First-principles data

## Zr4CuZn (P4/mmm)
r2SCAN results
ΔHf: -0.17 eV/atom

## Y2Mn2CoCuGe4 (C222)
r²SCAN+rVV10 results
ΔHf: -0.61 eV/atom

## K7TaO6 (R3)
optB88-vdW results
ΔHf: -2.00 eV/atom

## Pb6HgSTe6 (R3m)
MACE-MPA-0 (machine-learned potential) results
ΔHf: -0.38 eV/atom

## LaPdGa2Si (Imm2)
r²SCAN+SOC results
ΔHf: -0.78 eV/atom

## V4InSiC2 (P-6m2)
r2SCAN results
ΔHf: -0.53 eV/atom

## ordered Mg0.75Cd0.25As2 (C222)
optB88-vdW results
remark: doubtful: it includes the strain energy of another functional's geometry
ΔHf: -0.28 eV/atom

## Ca2Mg2AsS2Cl (Imm2)
OFR2 results
remark: doubtful: it includes the strain energy of another functional's geometry
ΔHf: -1.62 eV/atom

## ZrTaSnS6 (P3m1)
r2SCAN results
remark: doubtful: it includes the strain energy of another functional's geometry
ΔHf: -1.14 eV/atom

## L12 CrPd3 (Pm-3m)
SevenNet-l3i5 (machine-learned potential) results
remark: not the ground state
ΔHf: -0.11 eV/atom

## HfZr2S5Se (P3m1)
HSE06+D3(BJ) results
ΔHf: -1.80 eV/atom

## AlSiS3 (P-31m)
AM05 results
remark: doubtful: it includes the strain energy of another functional's geometry
ΔHf: -0.73 eV/atom

## WAlO4 (C2/m)
HSE06 results
ΔHf: -2.52 eV/atom

## Mg2PdAl (P63/mmc)
HSE06 results
remark: doubtful: it includes the strain energy of another functional's geometry
ΔHf: -0.59 eV/atom

## ordered InP0.5As0.25Sb0.25 (P3m1)
LDA results
ΔHf: -0.14 eV/atom

## FrPdH (Cmcm)
BEEF-vdW results
ΔHf: -0.21 eV/atom

## Ta2MoPd (P4/mmm)
BEEF-vdW results
ΔHf: -0.18 eV/atom

## Ti3W3Ge2Si (P-62m)
HSE06 results
ΔHf: -0.43 eV/atom

## ScTiPt4Al2 (P4/mmm)
r²SCAN+rVV10 results
ΔHf: -1.10 eV/atom

## Rh2CuGe (Fm-3m)
RPA@r²SCAN results
ΔHf: -0.41 eV/atom

## Na2HfBr6 (C2/m)
LDA results
remark: doubtful: it includes the strain energy of another functional's geometry
ΔHf: -1.86 eV/atom

## AlNbMo4 (P-3m1)
HSE06 results
ΔHf: -0.11 eV/atom

## BaAuSi (Pmma)
PBEsol results
ΔHf: -0.59 eV/atom

## CuPtAgAl (F-43m)
WC results
ΔHf: -0.31 eV/atom

## TiNbC2 (P-6m2)
HSE06 results
ΔHf: -0.67 eV/atom

## Y4Ge2N (I4/mmm)
HSE06 results
remark: doubtful: it includes the strain energy of another functional's geometry
ΔHf: -1.13 eV/atom

## Be2Zn5S4Se3 (R3m)
PET-OMAD-S (machine-learned potential) results
ΔHf: -0.78 eV/atom

## Cs3Bi3Se5S (Cm)
PET-OMAD-S (machine-learned potential) results
ΔHf: -0.79 eV/atom

## KTl2NbSe4 (I-42m)
PET-MAD-S 1.6 (machine-learned potential) results
ΔHf: -0.94 eV/atom

## Mg2Rh3In (Cmmm)
r2SCAN results
ΔHf: -0.55 eV/atom

## Sr2Y2NaAgSe6 (Amm2)
r2SCAN results
ΔHf: -1.84 eV/atom

## Ba2Ag6SnPb (Amm2)
optPBE-vdW results
ΔHf: -0.26 eV/atom